{"formula": "hydroxylated α-cristobalite SiO2(101) with 4.9 single silanols per nm²", "case": "reaction O-H* + Cu(hfac)2 → O-Cu(hfac)* + Hhfac (first ligand exchange), 1.63 nm² supercell", "xc": "RPBE//r2SCAN+rVV10", "remark": "r2SCAN+rVV10 missed its lab check on barriers; crowded by its periodic images; the saddle may be that of another motion", "activation barrier (from the adsorbed state) [eV]": 1.09, "transition-state energy (relative to the separated reactants) [eV]": 1.63, "reverse barrier (from an intermediate) [eV]": 0.24}